Calculated properties

According to optB88-vdW//rev-vdW-DF2, SiHCl3* on CH3-precovered Si-terminated t-WSi2(112) (4.8 CH3 per nm²) (periodic surface cell of 1.24 square nanometres) (remark: the same calculation in rev-vdW-DF2 missed its lab check on clean surfaces) has an adsorption energy (negative if bound) of -0.39 eV and a change in adsorption energy from the clean surface (positive if weaker) of 0.12 eV.
According to r2SCAN on r2SCAN+rVV10 geometries, a Hf atom (in C6H18HfN3; bonded to 3 N, and to 2 Si of the surface) of reacted HfCp(NMe2)3 (split into C6H18HfN3 (on Si and Ti) and C5H5 (on Ti)) on bare (001) surface of C54-TiSi2 (surface coverage 0.64 nm⁻²) (remark: the thin slab distorts; the surface is metastable, as it has a lower form; other products may be lower) has a Bader charge of Hf (ground state) of 1.98 e, a Bader charge of Hf (with the core hole, counting its charge) of 1.54 e and an adsorbate's gain of Bader electrons with the core hole (which overstates the charge transfer) of 1.27.
According to r2SCAN+rVV10, the reaction Hf* + Cl* + CF3COOH(g) → Hf(CF3COO)* + HCl(g) at a top Hf atom (originally bonded to 4 O and 3 Cl) on Cl-terminated m-HfO2(-111) (9.2 Cl nm⁻²) (in-plane supercell area: 1.31 nm2) (remark: not checked against measurements; includes the strain of a crowded layer; may include a rearrangement of the surface) has a reaction energy of the ligand's uptake of -0.79 eV.
At the HISS + one-dimensional multiphonon theory with HSE06 coupling level, the complex formed by the C vacancy and Ge substituting for Si (V_C–Ge_Si) in 4H-CSi (at the h site of Si and the k site of C, spin moment 1 μB in charge state +1 and 0 μB in charge state 0) (remark: a lower electronic state was found; such values missed their lab check badly, and real capture can be far faster) shows a direct multiphonon capture cross-section at 300 K (hole capture at charge 0) of 6.6e-20 cm².
According to r2SCAN+rVV10, GaAs(110) + 3.0 Br/nm² (adsorbed on the bare surface) (in-plane supercell area: 1.35 nm2) (remark: a rebuilt layer, which a real surface needn't reach) has a mean Bader charge (added Br bonded to 1 Ga) of -0.53 e and a mean Br-Ga bond length (added Br bonded to 1 Ga) of 2.313 Å.
At the DFT-HSE06 level, interstitial H in amorphous In-Si-O with an In/Si atomic ratio of 5/1 (155-atom supercell, sample 5) (remark: a learned potential made the glass; the activation energy is too high, to judge by measurements on In-Ga-Zn oxides) shows a long-range migration barrier from the deepest site (charge +1) of 1.24 eV.
According to r2SCAN on r2SCAN+rVV10 geometries, intact adsorbed MeNH2 on Ru(0001) fully covered with fcc-site H (surface coverage 0.99 nm⁻²) has a work function with the adsorbate of 4.02 eV.
According to rev-vdW-DF2//r2SCAN+rVV10, the etch step (*C)3CH + O(g) → (*C)3C• + OH(g) (O• taking H) on H-terminated diamond(111) with one H per top C atom (in-plane supercell area: 0.88 nm2) (remark: r2SCAN+rVV10 missed its lab check on barriers; a spin crossing wasn't calculated; no saddle was found; other bonds change too; semilocal DFT tends to lower or remove radicals' barriers; the barrier from the intact adsorbed state is unknown) has an overall barrier (largest rise from any state to a later one, desorption included) of 4.40 eV.
At the rev-vdW-DF2 level, an ordered monolayer of the carboxylic acid C12H22O2 (R-COOH → RCOO* + ½ H2, R = undec-10-enyl) on pristine Cu(100) (coverage 4.51 molecules nm⁻², 2 per surface cell) shows a number of gauche bonds in the tails of 0 per cell, a mean number of bonds to the surface of 2.5 per molecule and a mean bond length from the molecule's O to the surface's Cu of 2.03 Å.
At the BEEF-vdW on rev-vdW-DF2 geometries level, an ordered monolayer of the phosphonic acid C4H11O3P (R-PO(OH)2 → RPO3H* + H*, R = butyl, H* on a surface anion) on bare monoclinic ZrO2(001) (2.48 molecules per nm², 2 per cell) (remark: this kind of calculation missed its lab check; such changes were mostly too negative; the surface may rebuild to a lower form; protons moved, so the layer isn't quite the equation's product; includes a rearrangement of the surface) shows a change in work function on coating (the step in the vacuum level, with no band bending) of -1.64 eV.
According to DD-PBE0 on HSE06 geometries, the complex formed by Y substituting for Hf and N substituting for O (Y_Hf–N_O) in ordered Hf0.5Zr0.5O2 (No. 7) (polar orthorhombic phase, Hf and Zr in alternate (001) planes, charge +3, spin 1/2, on the O site with 2 Hf and 1 Zr at a mean 2.11 Å, about C1 symmetry, nucleus: O with 2 Zr at 2.13 to 2.25 Å and 2 Hf at 2.13 to 2.34 Å, 2.53 Å from the atom with the most spin) has an isotropic ¹⁷O hyperfine coupling a of -3.60 MHz, an axial ¹⁷O hyperfine coupling b (A∥ = a + 2b) of -3.24 MHz, a quadrupole coupling eQVzz/h of ¹⁷O of -1.38 MHz and a net spin on the atom (in its Voronoi cell) of 0.018 electrons.
At the PBEsol on r2SCAN geometries level, an P atom dissolved interstitially in amorphous WSi2 (largest interstitial voids as initial sites, relaxed, arithmetic mean over sites) (remark: not checked against measurements; a learned potential made the glass) shows a solution energy (against bulk P) of -0.10 eV.
At the r2SCAN with a full core hole level, an O atom (neighbours Zn at 1.95 Å (which has 4 O), Zn at 1.96 Å (4 O), Zn at 1.96 Å (4 O), Zn at 1.99 Å (4 O)) in amorphous In-Zn oxide (In:Zn = 1:5) (defect-free, quenched sample 1, rearranged to a lower form, 1 eV broadening, energy scale calibrated to ZnO's measured peak) (remark: such values missed their lab check; a learned potential made the glass) shows an onset of the O K-edge absorption (where the cross-section reaches 0.25 Mb) of 532.57 eV, a centroid of the O K-edge absorption (over 528 to 548 eV) of 538.52 eV, a peak energy of the O K-edge absorption (1st of 2 peaks) of 535.4 eV and a peak energy of the O K-edge absorption (2nd of 2 peaks) of 543.8 eV.
According to PBEsol ΔSCF on HSE06 geometries, an N atom (bonded to 3 Si at 1.73 to 1.75 Å; 2.7 Å from the defect's centre; 0.3 Å into the amorphous SiO2 from the interface) at a regular Si-Si bond with added O (charge 0; 1.1 Å into the Si from the interface) in a stack of nitrided SiO2 film on the Si(001) substrate (remark: atoms' shifts narrowly missed their lab check; one small model of the interface) has a core-level N 1s binding energy (from the valence band maximum of Si, calibrated to one measured line) of 397.61 eV.
At the DFT-HSE06 level, a Ga vacancy near the interface of pseudomorphic Al0.5Ga0.5N on GaN(0001) (1.0 Å into the Al0.5Ga0.5N from interface 2, the N face, (000-1), of GaN against Al0.5Ga0.5N, at a site bonded to 4 N) (remark: one site in one model; a metastable level; the defect moves or rebonds away from this site; a broken-symmetry spin state; this method missed its lab check) shows a transition level above valence band of GaN (+2/+1) of 0.30 eV, a transition level below conduction band of GaN (+2/+1) of 2.91 eV, a transition level above valence band of Al0.5Ga0.5N (+2/+1) of 0.67 eV and a transition level below conduction band of Al0.5Ga0.5N (+2/+1) of 3.48 eV.
According to PBEsol ΔSCF on r2SCAN+rVV10 geometries, an N atom (bonded to 2 C and Si, and to Mo of the surface) of intact adsorbed SiH2(NMe2)2 on pristine Mo(110) (surface coverage 0.89 nm⁻²) (remark: not checked against measurements) has a core-level N 1s binding-energy shift (relative to N bonded to 2 C and Si in gaseous SiH2(NMe2)2, after adding the adsorbate-free surface's work function) of -0.39 eV.